Simulation summary

| formula | system | theory | remark | result |
|---|---|---|---|---|
| elementary step CH3CH2CH3* + * → CH3CH2CH2* + H* on Ru(10-15) | - | harmonic transition-state theory on RPBE//rev-vdW-DF2 | the reactant is unbound in this method, so this means little | decadic logarithm of the forward rate coefficient in s⁻¹ at 200 °C 6.1; decadic logarithm of the forward rate coefficient in s⁻¹ at 300 °C 7.2; decadic logarithm of the forward rate coefficient in s⁻¹ at 400 °C 8.0 |
| *SiH2CH3 → *CH3 + *SiH2 on the Si-terminated (112) facet of tetragonal-phase MoSi2 | - | harmonic transition-state theory on r2SCAN+rVV10//rev-vdW-DF2 | the same calculation in rev-vdW-DF2 missed its lab check on barriers; only an estimate, as no saddle converged | decadic logarithm of the forward rate coefficient in s⁻¹ at 200 °C 2.9; decadic logarithm of the forward rate coefficient in s⁻¹ at 300 °C 4.5; decadic logarithm of the forward rate coefficient in s⁻¹ at 400 °C 5.7; log₁₀(k_−1/s⁻¹), reverse step, per site with θ = 1 for each reacting adsorbate, T = 300 °C 0.8 |
| adsorbed acetylacetonate decomposing to CH3CCHC(CH3)O* + O* on an Al/Ni-terminated NiAl(110) slab | acac: acetylacetonate | harmonic transition-state theory on r2SCAN+rVV10//rev-vdW-DF2 | the same calculation in rev-vdW-DF2 missed its lab check on barriers | decadic logarithm of the forward rate coefficient in s⁻¹ at 200 °C 6.5; decadic logarithm of the forward rate coefficient in s⁻¹ at 300 °C 7.3; decadic logarithm of the forward rate coefficient in s⁻¹ at 400 °C 7.9; log₁₀(k_−1/s⁻¹), reverse step, per site with θ = 1 for each reacting adsorbate, T = 300 °C 6.9 |
| elementary step IrCl2* + H* → IrCl* + HCl* on Ir(111) | - | harmonic transition-state theory on rev-vdW-DF2 | this method missed its lab check on barriers; a bond is so stretched that an adsorbate may be little more than its pieces | log10 of the forward rate constant in s⁻¹ at 200 °C, per site at unit coverages 2.6; log10 of the forward rate constant in s⁻¹ at 300 °C, per site at unit coverages 4.5; log10 of the forward rate constant in s⁻¹ at 400 °C, per site at unit coverages 5.8 |
| RhCl(PF3)2* dissociation to Rh(PF3)2* + Cl* on H/Rh(111) with 12.7 H atoms/nm² | surface cell area 1.57 nm² | harmonic transition-state theory on rev-vdW-DF2 | this method missed its lab check on clean surfaces' barriers; may be too fast, as any rise to the separated fragments isn't counted | decadic logarithm of the forward rate coefficient in s⁻¹ at 200 °C 9.5; decadic logarithm of the forward rate coefficient in s⁻¹ at 300 °C 10.0; decadic logarithm of the forward rate coefficient in s⁻¹ at 400 °C 10.4; log10 of the reactive uptake coefficient at 300 °C, excluding site blocking by the layer 0.0 |
| surface step Ti(CH3)Cl3* + SiI3* → Ti(CH3)Cl2* + SiClI3* on the silicon-terminated (111) face of C54 TiSi2 | - | harmonic transition-state theory on r2SCAN+rVV10//rev-vdW-DF2 | the same calculation in rev-vdW-DF2 missed its lab check on barriers; close to its periodic image, so may depend on the cell's size; further bonds break past the saddle | log10 of the forward rate constant in s⁻¹ at 200 °C, per site at unit coverages 0.3; log10 of the forward rate constant in s⁻¹ at 300 °C, per site at unit coverages 2.6; log10 of the forward rate constant in s⁻¹ at 400 °C, per site at unit coverages 4.3 |
| elementary step Al(CH3)3F* + * → Al(CH3)3* + F* on W(110) | - | harmonic transition-state theory on RPBE//rev-vdW-DF2 | a pose with a barely broken bond is lower; only an estimate, as no saddle converged | decadic logarithm of the forward rate coefficient in s⁻¹ at 200 °C 11.6; decadic logarithm of the forward rate coefficient in s⁻¹ at 300 °C 11.9; decadic logarithm of the forward rate coefficient in s⁻¹ at 400 °C 12.0 |
| dissociation of adsorbed CH3C(CH)OH into CH3C(CH)O* and H* on Si-terminated NiSi2(111) | - | harmonic transition-state theory on rev-vdW-DF2 | this method missed its lab check on barriers | decadic logarithm of the forward rate coefficient in s⁻¹ at 200 °C 6.0; decadic logarithm of the forward rate coefficient in s⁻¹ at 300 °C 7.1; decadic logarithm of the forward rate coefficient in s⁻¹ at 400 °C 7.9; log₁₀(k_−1/s⁻¹), reverse step, per site with θ = 1 for each reacting adsorbate, T = 300 °C 1.0 |
| elementary step HCOOH* + * → COOH* + H* on Ni(111) | - | harmonic transition-state theory on RPBE//rev-vdW-DF2 | - | decadic logarithm of the forward rate coefficient in s⁻¹ at 200 °C 5.8; decadic logarithm of the forward rate coefficient in s⁻¹ at 300 °C 7.0; decadic logarithm of the forward rate coefficient in s⁻¹ at 400 °C 7.8; log₁₀(k_−1/s⁻¹), reverse step, per site with θ = 1 for each reacting adsorbate, T = 300 °C 5.2; log10 of the reaction probability per incident gas molecule at 300 °C -9.2 |
| the reaction C2H6* → C2H5* + H* on Co/Si-terminated CoSi2(110) | - | harmonic transition-state theory on RPBE//rev-vdW-DF2 | the reactant is unbound in this method, so this means little | decadic logarithm of the forward rate coefficient in s⁻¹ at 200 °C 0.4; decadic logarithm of the forward rate coefficient in s⁻¹ at 300 °C 2.3; decadic logarithm of the forward rate coefficient in s⁻¹ at 400 °C 3.7 |
| reaction Ru(cyclo[C(CHCH3)CHCHCHCH])* → Ru* + cyclo[C(CHCH3)CHCHCHCH]* on Al-terminated RuAl(100) precovered with 7.4 Al per nm² | surface cell area 1.07 nm² | harmonic transition-state theory on r2SCAN+rVV10//rev-vdW-DF2 | the same calculation in rev-vdW-DF2 missed its lab check on clean surfaces' barriers; a lower path, on which other bonds change too, may exist; only an estimate, as no saddle converged | decadic logarithm of the forward rate coefficient in s⁻¹ at 200 °C -11.1; decadic logarithm of the forward rate coefficient in s⁻¹ at 300 °C -6.8; decadic logarithm of the forward rate coefficient in s⁻¹ at 400 °C -3.8 |
| CHCHCCHCH* → CHCHCCH* + CH* on Mo(110) | - | harmonic transition-state theory on optB88-vdW//rev-vdW-DF2 | the same calculation in rev-vdW-DF2 missed its lab check on barriers | decadic logarithm of the forward rate coefficient in s⁻¹ at 200 °C 6.6; decadic logarithm of the forward rate coefficient in s⁻¹ at 300 °C 7.7; decadic logarithm of the forward rate coefficient in s⁻¹ at 400 °C 8.6; log₁₀(k_−1/s⁻¹), reverse step, per site with θ = 1 for each reacting adsorbate, T = 300 °C 1.2 |
| reaction SiI* + H* → HI* + Si* on Si-terminated Mo5Si3(110) | - | harmonic transition-state theory on optB88-vdW//rev-vdW-DF2 | the same calculation in rev-vdW-DF2 missed its lab check on barriers | log10 of the forward rate constant in s⁻¹ at 200 °C, per site at unit coverages -5.7; log10 of the forward rate constant in s⁻¹ at 300 °C, per site at unit coverages -2.3; log10 of the forward rate constant in s⁻¹ at 400 °C, per site at unit coverages 0.0; log₁₀(k_−1/s⁻¹), reverse step, per site with θ = 1 for each reacting adsorbate, T = 300 °C 12.1 |
| fragmentation Ta(HCl)(NH2)(a) → Ta(NH2)(a) + HCl(a) on (10-11)-oriented ε-TaN with nitrogen termination | - | harmonic transition-state theory on rev-vdW-DF2 | this method missed its lab check on barriers; freeing the products takes more than this barrier; the barrier may be far too high, as the path may not begin at the reactant's lowest pose; a reactant or product has no intact minimum; further bonds break past the saddle | decadic logarithm of the forward rate coefficient in s⁻¹ at 200 °C 8.7; decadic logarithm of the forward rate coefficient in s⁻¹ at 300 °C 9.3; decadic logarithm of the forward rate coefficient in s⁻¹ at 400 °C 9.7 |
| elementary step CH2C(N)CH2O* + * → CH2C(N)CHO* + H* on Cu(111) | - | harmonic transition-state theory on RPBE//rev-vdW-DF2 | - | decadic logarithm of the forward rate coefficient in s⁻¹ at 200 °C 4.5; decadic logarithm of the forward rate coefficient in s⁻¹ at 300 °C 6.0; decadic logarithm of the forward rate coefficient in s⁻¹ at 400 °C 7.1; log₁₀(k_−1/s⁻¹), reverse step, per site with θ = 1 for each reacting adsorbate, T = 300 °C 1.6 |
| surface reaction HI* + O* → OH* + I* on the Al/Rh-terminated RhAl(110) surface | - | harmonic transition-state theory on RPBE//rev-vdW-DF2 | - | log10 of the forward rate constant in s⁻¹ at 200 °C, per site at unit coverages 12.7; log10 of the forward rate constant in s⁻¹ at 300 °C, per site at unit coverages 12.7; log10 of the forward rate constant in s⁻¹ at 400 °C, per site at unit coverages 12.7; log₁₀(k_−1/s⁻¹), reverse step, per site with θ = 1 for each reacting adsorbate, T = 300 °C 1.5 |
| *Al(CH3CH(CH2)CH3)3 + *ScBr3 → *Al(CH3CH(CH2)CH3)3Br + *ScBr2 step over the Al–Sc-terminated Al3Sc (111) facet | - | harmonic transition-state theory on optB88-vdW//rev-vdW-DF2 | the same calculation in rev-vdW-DF2 missed its lab check on barriers; no saddle was found on the path | log10 of the forward rate constant in s⁻¹ at 200 °C, per site at unit coverages 1.4; log10 of the forward rate constant in s⁻¹ at 300 °C, per site at unit coverages 3.8; log10 of the forward rate constant in s⁻¹ at 400 °C, per site at unit coverages 5.4; log₁₀(k_−1/s⁻¹), reverse step, per site with θ = 1 for each reacting adsorbate, T = 300 °C 12.3 |
| surface reaction CHCC_ads → CH_ads + C2_ads on TaSi2(10-12), Si termination | - | harmonic transition-state theory on optB88-vdW//rev-vdW-DF2 | the same calculation in rev-vdW-DF2 missed its lab check on barriers; the surface itself rearranges | decadic logarithm of the forward rate coefficient in s⁻¹ at 200 °C -2.0; decadic logarithm of the forward rate coefficient in s⁻¹ at 300 °C 0.6; decadic logarithm of the forward rate coefficient in s⁻¹ at 400 °C 2.5 |
| C2H6(ads) → 2 CH3(ads) on IrAl(110) with Al/Ir termination | - | harmonic transition-state theory on r2SCAN+rVV10//rev-vdW-DF2 | the same calculation in rev-vdW-DF2 missed its lab check on barriers | decadic logarithm of the forward rate coefficient in s⁻¹ at 200 °C -18.9; decadic logarithm of the forward rate coefficient in s⁻¹ at 300 °C -13.7; decadic logarithm of the forward rate coefficient in s⁻¹ at 400 °C -10.0; log₁₀(k_−1/s⁻¹), reverse step, per site with θ = 1 for each reacting adsorbate, T = 300 °C -11.5; log10 of the reaction probability per incident gas molecule at 300 °C -25.4 |
| fragmentation of surface-bound C2H5 into surface-bound CH3 and CH2 on the (001) face of beta-Mo2N terminated by molybdenum and nitrogen | - | harmonic transition-state theory on RPBE//rev-vdW-DF2 | - | decadic logarithm of the forward rate coefficient in s⁻¹ at 200 °C 0.8; decadic logarithm of the forward rate coefficient in s⁻¹ at 300 °C 3.0; decadic logarithm of the forward rate coefficient in s⁻¹ at 400 °C 4.6; log₁₀(k_−1/s⁻¹), reverse step, per site with θ = 1 for each reacting adsorbate, T = 300 °C 2.4 |
| dissociation of adsorbed AlH(CH3)I into AlH(CH3)* and I* on Al-terminated Al3Ta(110) | - | harmonic transition-state theory on r2SCAN+rVV10//rev-vdW-DF2 | the same calculation in rev-vdW-DF2 missed its lab check on barriers | decadic logarithm of the forward rate coefficient in s⁻¹ at 200 °C 7.9; decadic logarithm of the forward rate coefficient in s⁻¹ at 300 °C 8.7; decadic logarithm of the forward rate coefficient in s⁻¹ at 400 °C 9.2; log₁₀(k_−1/s⁻¹), reverse step, per site with θ = 1 for each reacting adsorbate, T = 300 °C 11.2; log10 of the reaction probability per incident gas molecule at 300 °C 0.0 |
| dissociation of adsorbed SiH3N(CH3)2 into adsorbed SiH2N(CH3)2 and H on the Ni/Si-terminated NiSi(111) surface | - | harmonic transition-state theory on RPBE//rev-vdW-DF2 | the saddle has no imaginary mode on a rigid slab; it probably has a faster way to split; the saddle is mainly another motion than the bond's breaking | decadic logarithm of the forward rate coefficient in s⁻¹ at 200 °C 11.1; decadic logarithm of the forward rate coefficient in s⁻¹ at 300 °C 11.3; decadic logarithm of the forward rate coefficient in s⁻¹ at 400 °C 11.4; log₁₀(k_−1/s⁻¹), reverse step, per site with θ = 1 for each reacting adsorbate, T = 300 °C 1.4; log10 of the reaction probability per incident gas molecule at 300 °C -6.8 |
| reaction Ti(cyclo[CCHCHCHCH])* → Ti* + cyclo[CCHCHCHCH]* on Al-terminated γ-TiAl(110) | - | harmonic transition-state theory on optB88-vdW//rev-vdW-DF2 | the same calculation in rev-vdW-DF2 missed its lab check on barriers | decadic logarithm of the forward rate coefficient in s⁻¹ at 200 °C -9.1; decadic logarithm of the forward rate coefficient in s⁻¹ at 300 °C -5.2; decadic logarithm of the forward rate coefficient in s⁻¹ at 400 °C -2.5; log₁₀(k_−1/s⁻¹), reverse step, per site with θ = 1 for each reacting adsorbate, T = 300 °C 9.8 |
| the reaction cyclo[CCHCHCHCHCH]* → cyclo[CCCHCHCHCH]* + H* on Si-terminated tetragonal WSi2(112) | - | harmonic transition-state theory on r2SCAN+rVV10//rev-vdW-DF2 | the same calculation in rev-vdW-DF2 missed its lab check on barriers | decadic logarithm of the forward rate coefficient in s⁻¹ at 200 °C -3.5; decadic logarithm of the forward rate coefficient in s⁻¹ at 300 °C -0.7; decadic logarithm of the forward rate coefficient in s⁻¹ at 400 °C 1.2; log₁₀(k_−1/s⁻¹), reverse step, per site with θ = 1 for each reacting adsorbate, T = 300 °C -0.2 |
| AlH2* + CoCl2* → AlH2Cl* + CoCl* on CoAl(110) (Al/Co termination) | - | harmonic transition-state theory on rev-vdW-DF2 | this method missed its lab check on barriers; the saddle is only one stage's, and another may be higher; DFT didn't follow the whole path | log10 of the forward rate constant in s⁻¹ at 200 °C, per site at unit coverages 12.4; log10 of the forward rate constant in s⁻¹ at 300 °C, per site at unit coverages 12.5; log10 of the forward rate constant in s⁻¹ at 400 °C, per site at unit coverages 12.6 |
| dissociation of adsorbed SiF3I into adsorbed SiF2I and an adsorbed F atom on Ni-terminated δ-Ni2Si(100) (axes b < a < c) | - | harmonic transition-state theory on optB88-vdW//rev-vdW-DF2 | the same calculation in rev-vdW-DF2 missed its lab check on barriers; DFT didn't follow the whole path | decadic logarithm of the forward rate coefficient in s⁻¹ at 200 °C 3.6; decadic logarithm of the forward rate coefficient in s⁻¹ at 300 °C 5.1; decadic logarithm of the forward rate coefficient in s⁻¹ at 400 °C 6.2; log10 of the reaction probability per incident gas molecule at 300 °C -4.2 |
| the reaction Al(acac)(CH3)* → Al(CH3)* + acac* on Co(0001) | acac: acetylacetonate | harmonic transition-state theory on rev-vdW-DF2 | this method missed its lab check on barriers | decadic logarithm of the forward rate coefficient in s⁻¹ at 200 °C 3.0; decadic logarithm of the forward rate coefficient in s⁻¹ at 300 °C 4.8; decadic logarithm of the forward rate coefficient in s⁻¹ at 400 °C 6.1; log₁₀(k_−1/s⁻¹), reverse step, per site with θ = 1 for each reacting adsorbate, T = 300 °C 10.8 |
| dissociation of adsorbed TiBr4 into TiBr3* and Br* on Al-terminated Al3Ti(110) | - | harmonic transition-state theory on optB88-vdW//rev-vdW-DF2 | the same calculation in rev-vdW-DF2 missed its lab check on barriers; the program warned about an electronic state; no saddle was found on the path | decadic logarithm of the forward rate coefficient in s⁻¹ at 200 °C 10.9; decadic logarithm of the forward rate coefficient in s⁻¹ at 300 °C 11.5; decadic logarithm of the forward rate coefficient in s⁻¹ at 400 °C 11.9; log₁₀(k_−1/s⁻¹), reverse step, per site with θ = 1 for each reacting adsorbate, T = 300 °C 12.2 |
| dissociation of adsorbed SiF2I2 into SiFI2* and F* on Si-terminated NbSi2(10-12) | - | harmonic transition-state theory on optB88-vdW//rev-vdW-DF2 | the same calculation in rev-vdW-DF2 missed its lab check on barriers; a lower path, on which other bonds change too, may exist; DFT didn't follow the whole path | decadic logarithm of the forward rate coefficient in s⁻¹ at 200 °C 5.4; decadic logarithm of the forward rate coefficient in s⁻¹ at 300 °C 6.6; decadic logarithm of the forward rate coefficient in s⁻¹ at 400 °C 7.4; log₁₀(k_−1/s⁻¹), reverse step, per site with θ = 1 for each reacting adsorbate, T = 300 °C -0.1; log10 of the reaction probability per incident gas molecule at 300 °C -5.5 |
| the reaction CH3C* + O* → CH2C* + OH* on Pt(111) | - | harmonic transition-state theory on RPBE//rev-vdW-DF2 | - | log10 of the forward rate constant in s⁻¹ at 200 °C, per site at unit coverages -2.9; log10 of the forward rate constant in s⁻¹ at 300 °C, per site at unit coverages -0.1; log10 of the forward rate constant in s⁻¹ at 400 °C, per site at unit coverages 1.8; log₁₀(k_−1/s⁻¹), reverse step, per site with θ = 1 for each reacting adsorbate, T = 300 °C 4.3 |
| C2H2(ads) → 2 CH(ads) on Ti5Si3(0001) with Si/Ti termination | - | harmonic transition-state theory on RPBE//rev-vdW-DF2 | its magnetic state may differ from rev-vdW-DF2's; the program warned about an electronic state; the saddle has no imaginary mode on a rigid slab; the barrier may be too low, as DFT didn't follow the whole path | decadic logarithm of the forward rate coefficient in s⁻¹ at 200 °C -5.0; decadic logarithm of the forward rate coefficient in s⁻¹ at 300 °C -1.7; decadic logarithm of the forward rate coefficient in s⁻¹ at 400 °C 0.6 |
| C2H5* → CH3* + CH2* on Co/Si-terminated CoSi(100) | - | harmonic transition-state theory on r2SCAN+rVV10//rev-vdW-DF2 | the same calculation in rev-vdW-DF2 missed its lab check on barriers; the slab's lower magnetic state isn't used | decadic logarithm of the forward rate coefficient in s⁻¹ at 200 °C -1.8; decadic logarithm of the forward rate coefficient in s⁻¹ at 300 °C 0.8; decadic logarithm of the forward rate coefficient in s⁻¹ at 400 °C 2.6; log₁₀(k_−1/s⁻¹), reverse step, per site with θ = 1 for each reacting adsorbate, T = 300 °C 2.1 |